SiO₂ (amorphous, surface OH: 4.1 nm⁻²), band of the bend of CH bonded to two C (the 4th highest in wavenumber of 6 such; 2 modes per cell) at the reacting site after the step O-H* + SiPh(OMe)3 → O-SiPh(OMe)2* + MeOH, in-plane cell area of 1.5 nm²
functional: r2SCAN+rVV10
remark: such values missed their lab check in r2SCAN+rVV10; one small patch, and a learned potential made the glass; the product may have lower forms
harmonic wavenumber of the band's lowest mode: 998 cm-1
harmonic wavenumber of the band's highest mode: 1026 cm-1